{"compound": "amorphous gallium-zinc oxide (2:1 Ga:Zn)", "system": "Zn atom (bonded to 4 O at 1.92 to 2.24 Å), non-defective cell, melt-quench realization 5", "method": "r2SCAN with semicore states", "remark": "such values missed their lab check; a learned potential made the glass", "⁶⁷Zn quadrupole coupling constant (C_Q) [MHz]": 40.2}
{"compound": "amorphous indium-zinc oxide (1:2 In:Zn)", "system": "Zn atom (bonded to 4 O; 3.45 Å from the defect) at an O vacancy with one H 2.9 Å away (charge -1; as H on metal; the missing O was bonded to 1 In and 3 Zn; the metals nearest to the vacant site are Zn at 1.5 Å, Zn at 1.6 Å, Zn at 1.9 Å, In at 2.7 Å and In at 2.9 Å)", "method": "LAK on r2SCAN geometries", "remark": "such values missed their lab check; a learned potential made the glass; metals trap two of the electrons, and in HSE06 such forms are almost never as stable as charge +1", "⁶⁷Zn quadrupole coupling constant (C_Q) [MHz]": -11.2}
{"compound": "amorphous Ga-Zn oxide (Ga:Zn = 1:5)", "system": "Zn atom (bonded to 4 O; 2.54 Å from the defect) at interstitial H (charge -1; as a hydroxyl; nearest metals Zn at 2.5 Å, Zn at 2.5 Å, Zn at 3.3 Å, Zn at 3.4 Å and Zn at 3.6 Å)", "method": "LAK on r2SCAN geometries", "remark": "such values missed their lab check; a learned potential made the glass; it may ionize in a larger cell; metals trap two of the electrons, and in HSE06 such forms are almost never as stable as charge +1", "⁶⁷Zn quadrupole coupling constant (C_Q) [MHz]": 12.8}